Simulation summary

crystal	space group	method	remark	ΔHf [eV/atom]
Co8MoTaTi2	P3m1, No. 156	PBE+rVV10L	doubtful: it includes the strain energy of another functional's geometry	-0.20
HfLuMg6	P-6m2, No. 187	GGA-PBE	doubtful: it includes the strain energy of another functional's geometry	0.07
WTeO6	Pmma	rev-vdW-DF2	-	-1.41
Ba3Ru2O7	I4/mmm	optB88-vdW	doubtful: it includes the strain energy of another functional's geometry	-2.24
Sn2NbMo2S10	P-3m1	r²SCAN	doubtful: it includes the strain energy of another functional's geometry	-0.64
VGa3Li3O8	C2/m, No. 12	PBE+U	-	-2.30
Pb4Sn4C5Ge3	P3m1, No. 156	LDA	doubtful: it includes the strain energy of another functional's geometry	0.95
HfSiC2	P63mc	GGA-PBE	-	-0.05
lutetium tantalate	P2_1, No. 4	SCAN	doubtful: it includes the strain energy of another functional's geometry	-3.56
NiFe2Mo2Si4	P3m1, No. 156	MACE-MPA-0 (machine-learned potential)	-	-0.13
AgLi2N	P4/mmm	GGA-PBEsol	-	-0.14
Ge2ZnO3	P4mm, No. 99	rev-vdW-DF2	-	-1.16
HfTiS4	P-4m2	GGA-PBE	-	-1.11
PbSnS2	P21/c	LDA	-	-0.58
Ta3BaO6	R3m, No. 160	GGA-PBE	-	-2.18
ordered Zr0.5Ti0.5Se2	P-4m2, No. 115	LDA	-	-0.98